## Hg2AsI2 in P-1, no. 2, P = 8 GPa
r2SCAN+D3(BJ) results
lowest optical phonon at the zone centre (negative if imaginary): 29.65 cm⁻¹